La₃CO₂ (Fddd, No. 70) | r2SCAN | minimum La–O interatomic distance 2.58 Å | minimum La–C interatomic distance 2.61 Å
RhY₅ (C2/m, No. 12) | r2SCAN | minimum Y–Rh interatomic distance 2.83 Å | d_NN(Y–Y) 3.36 Å
CuSeO₃ (C2/m, No. 12) | r²SCAN+U+rVV10 | minimum Se–O interatomic distance 1.70 Å | minimum Cu–O interatomic distance 1.93 Å
SnMn₇N₂ (P4/mmm, No. 123) | r2SCAN | minimum Mn–N interatomic distance 1.97 Å | d_NN(Mn–Mn) 2.77 Å | minimum Mn–Sn interatomic distance 2.86 Å
Au₃AgBa (Cmcm, No. 63) | r2SCAN | minimum Ag–Au interatomic distance 2.70 Å | minimum Ba–Au interatomic distance 3.39 Å
Bi₂Sn₂RbCs (P3m1, No. 156) | r²SCAN+rVV10 | minimum Sn–Bi interatomic distance 3.00 Å | minimum Rb–Bi interatomic distance 3.70 Å | minimum Cs–Bi interatomic distance 3.84 Å
C11H18N4O5SZn (P-1) | r²SCAN+rVV10 | minimum H–O interatomic distance 0.98 Å | minimum N–H interatomic distance 1.03 Å | minimum H–C interatomic distance 1.09 Å | minimum N–C interatomic distance 1.34 Å | d_NN(C–C) 1.40 Å | minimum O–S interatomic distance 1.45 Å
C₁₉H₁₃NO (P1̄, No. 2) | r²SCAN+rVV10 | minimum C–H interatomic distance 1.08 Å | minimum C–O interatomic distance 1.24 Å | d_NN(C–C) 1.38 Å | minimum C–N interatomic distance 1.38 Å
InRh₂Y (P4/mmm, No. 123) | r2SCAN | minimum Rh–In interatomic distance 2.81 Å | minimum Y–Rh interatomic distance 2.93 Å
AlAgTi₂ (P4/mmm, No. 123) | r2SCAN | minimum Ag–Al interatomic distance 2.79 Å | d_NN(Ti–Ti) 2.79 Å
OsLiRbO₄ (I4̄, No. 82) | r2SCAN | minimum Os–O interatomic distance 1.78 Å | minimum Li–O interatomic distance 2.01 Å | minimum Rb–O interatomic distance 2.92 Å
SnIr₂Ba₂ (C2/c, No. 15) | r2SCAN | d_NN(Ir–Ir) 2.51 Å | minimum Ir–Sn interatomic distance 2.78 Å | minimum Ba–Ir interatomic distance 3.25 Å
Ca₄Sr₃Ba₄ (C2/m, No. 12) | r2SCAN | d_NN(Ca–Ca) 4.00 Å | minimum Sr–Ca interatomic distance 4.04 Å | d_NN(Ba–Ba) 4.08 Å | d_NN(Sr–Sr) 4.08 Å
Ag₃Pd₆Mg (P2₁/m, No. 11) | r2SCAN | minimum Mg–Pd interatomic distance 2.69 Å | d_NN(Pd–Pd) 2.75 Å | minimum Pd–Ag interatomic distance 2.78 Å
Zn2Ga5Al (Immm) | r2SCAN | d_NN(Ga–Ga) 2.84 Å | minimum Zn–Al interatomic distance 2.84 Å | minimum Zn–Ga interatomic distance 2.84 Å
GaMn₂NaSe₄ (Pmn2₁, No. 31) | r²SCAN+rVV10 | minimum Ga–Se interatomic distance 2.39 Å | minimum Mn–Se interatomic distance 2.52 Å | minimum Na–Se interatomic distance 2.79 Å
ScNaSiS₄ (P2₁/m, No. 11) | r2SCAN | minimum Si–S interatomic distance 2.08 Å | minimum Sc–S interatomic distance 2.57 Å | minimum Na–S interatomic distance 2.84 Å
ThRaN₂ (P6₃/mmc, No. 194) | r2SCAN | minimum Th–N interatomic distance 2.52 Å | minimum Ra–N interatomic distance 2.99 Å
Pd₂Ba₅O₉ (P321, No. 150) | r2SCAN | minimum Pd–O interatomic distance 2.00 Å | minimum Ba–O interatomic distance 2.58 Å
C₁₃H₁₄ClNO₇S (P1̄, No. 2) | r²SCAN+rVV10 | minimum C–H interatomic distance 1.08 Å | minimum C–O interatomic distance 1.21 Å | minimum C–N interatomic distance 1.29 Å | d_NN(C–C) 1.39 Å | minimum O–S interatomic distance 1.44 Å | minimum C–Cl interatomic distance 1.73 Å
Tl₄H₄Te₂O₁₀·10H₂O (P1̄, No. 2) | r²SCAN+rVV10 | minimum H–O interatomic distance 0.98 Å | minimum Te–O interatomic distance 1.85 Å | minimum Tl–O interatomic distance 2.68 Å
CaB12 (Fm-3m) | r2SCAN | d_NN(B–B) 1.74 Å | minimum Ca–B interatomic distance 2.79 Å
Np₂Fr₂O₇ (C2/m, No. 12) | r2SCAN | minimum Np–O interatomic distance 1.83 Å | minimum Fr–O interatomic distance 3.01 Å
Ti2FeSb (P21/m) | r2SCAN | minimum Ti–Fe interatomic distance 2.45 Å | minimum Fe–Sb interatomic distance 2.77 Å
CoRh2Pt (P4/mmm) | r2SCAN | minimum Co–Rh interatomic distance 2.67 Å | minimum Rh–Pt interatomic distance 2.67 Å
SnGa₅Mg₇ (Imm2, No. 44) | r2SCAN | d_NN(Ga–Ga) 2.72 Å | minimum Mg–Ga interatomic distance 2.78 Å | d_NN(Mg–Mg) 2.98 Å | minimum Mg–Sn interatomic distance 3.05 Å
NiKRb₂Br₆ (P2₁/c, No. 14) | r²SCAN+U+rVV10 | minimum Ni–Br interatomic distance 2.53 Å | minimum K–Br interatomic distance 3.20 Å | minimum Rb–Br interatomic distance 3.36 Å
Ca₂BaTe₃ (P3̄m1, No. 164) | r²SCAN+rVV10 | minimum Ca–Te interatomic distance 3.21 Å | minimum Ba–Te interatomic distance 3.44 Å
Ir₅W₄Ta (P4/mmm, No. 123) | r2SCAN | minimum W–Ir interatomic distance 2.72 Å | d_NN(Ta–Ta) 2.78 Å
GdK₃At₆ (C2, No. 5) | r²SCAN+rVV10 | minimum Gd–At interatomic distance 3.16 Å | minimum K–At interatomic distance 3.50 Å
Cu₃Ti₂Si (P6₃/mmc, No. 194) | r2SCAN | d_NN(Cu–Cu) 2.40 Å | minimum Cu–Si interatomic distance 2.41 Å | minimum Ti–Cu interatomic distance 2.77 Å
Cs2KScBi2 (Ibam) | r²SCAN+rVV10 | minimum Sc–Bi interatomic distance 2.96 Å | minimum K–Bi interatomic distance 3.52 Å | minimum Cs–Bi interatomic distance 3.93 Å